DFT results

Sr5Co2N4 (strontium cobalt nitride) (P4/ncc) by r2SCAN -> valence-band separation Ev1 − Ev2 within the VBM spin channel 0.00 eV
Rb2BaNp2O7 (I4/mmm) by r2SCAN -> valence-band separation Ev1 − Ev2 within the VBM spin channel 0.69 eV